DFT results

According to DFT-HSE06, Co3Pt2Pd5 (P4/mmm) has a calculated band gap of 0.00 eV.

At the PET-OMat-S (machine-learned potential) level, LiScSe2 (P3m1) shows a bulk modulus B of 42 GPa.